DFT results

According to r2SCAN+rVV10, hexagonal Fe6BGe2 (P-62m) has a formation energy of -0.1 eV/atom.

At the rVV10 level, AlGa3Se8 (P1) shows a formation energy of -0.4 eV/atom.

At the r2SCAN+SOC level, rhombohedral BAl6Sb6As (R3m) (remark: doubtful: it includes the strain energy of another functional's geometry) shows a formation energy of -0.1 eV/atom.

According to r2SCAN meta-GGA, monoclinic Ga5P2AsBi2 (C2) has a formation energy of -0.3 eV/atom.

At the r2SCAN meta-GGA level, tetragonal TaAg2Cu3 (P4mm) shows a formation energy of 0.2 eV/atom.

According to GGA-PBEsol, Sn2Ge3Si3 (Cm) has a formation energy of 0.1 eV/atom.

At the PET-MAD-S 1.6 (machine-learned potential) level, tetragonal TiCu2 (P4/nmm) shows a formation energy of -0.1 eV/atom.

At the GGA-PBEsol level, tetragonal TiAuIn2 (P4/mmm) shows a formation energy of -0.3 eV/atom.

At the r2SCAN meta-GGA level, trigonal Y2In3Ga3As8 (P3m1) shows a formation energy of -0.6 eV/atom.

At the WC level, Rb3LuCl6 (R-3) shows a formation energy of -2.3 eV/atom.

At the MACE-MPA-0 (machine-learned potential) level, cubic Lu3Zr (Pm-3m) shows a formation energy of 0.1 eV/atom.

At the r2SCAN meta-GGA level, cubic MgHf3N4 (Pm-3m) shows a formation energy of -1.8 eV/atom.